First-principles data

tetragonal scheelite bismuth vanadate, substitutional Zr on the vanadium site, 1 of 4 replaced by DFT-r2SCAN -> substitution energy -0.52 eV
TaWMoP3 (P-6m2), substitutional Zr on the Ta site (site 1 of 2), 1 of 6 replaced by SCAN+rVV10 (remark: doubtful: it includes the strain energy of another functional's geometry) -> substitution energy -0.84 eV
GaSiTe4 (I-4), I substituting for Te, 1 in 20 by vdW-DF2 (remark: doubtful: it includes the strain energy of another functional's geometry) -> substitution energy -0.82 eV
ordered CaZn2In0.5Ga1.5 (C222), substitutional Sn on the Zn site (site 1 of 3), 1 of 12 replaced by rMS-RPBEl (remark: doubtful: it includes the strain energy of another functional's geometry) -> substitution energy 0.00 eV